Simulation summary

r2SCAN+rVV10 predicts that tetragonal CsRbPbBr$_{4}$ (I4mm) has a nearest-neighbour Pb–Br distance of 2.92 Å, a nearest-neighbour Rb–Br distance of 3.36 Å and a nearest-neighbour Cs–Br distance of 3.46 Å. DFT-r2SCAN gives hexagonal TiTa$_{3}$Se$_{6}$ (P6$_{3}$22) a free-carrier plasma frequency of 0.78 eV, a square root of the mean-square Fermi velocity of 1.77 ×10⁵ m/s, a product of resistivity and mean free path of 184 ×10⁻¹⁶ Ω m², a ħω_p,min of 0.73 eV, a max. plasma freq. of 0.81 eV and a figure of merit ρλ along the optimal transport axis of 180 ×10⁻¹⁶ Ω m².